Computed values

monoclinic (P21/c) ZrO2 with Y on 6.25% of the cation sites, Ge on 3.12% of the cation sites and compensating vacancies on 1.56% of the O sites, stress-free, one quasi-random Zr29Y2GeO63 cell / PBEsol / tr(ε^S)/3 (static, relative) 20.1 / minimum principal static dielectric constant (clamped, constant strain) 17.0 / median principal value of the static relative permittivity tensor, constant strain 20.9 / largest principal static ε_r at constant strain 22.6
clean TiSi₂(001) with the C54 structure, reaction [C4H9S]* + Ru(tmm)(CO)3 → [C4H9S]Ru(tmm)(CO)2* + CO (Ru(tmm)(CO)3 = tricarbonyl(trimethylenemethane)ruthenium) at a full inhibitor layer of butanethiol (bound by BuSH → C4H9S* + H*; 5.1 per nm²), 1.57 nm² cell, gas at 10 Pa / transition-state theory on optB88-vdW//r2SCAN+rVV10 (remark: not checked against measurements; a structure isn't fully relaxed; from a constrained structure, not a true saddle; the slab has a lower form; with estimated vibrations) / log10 k_fwd (k_fwd in s⁻¹, adsorbed reactant) at 250 °C -31.6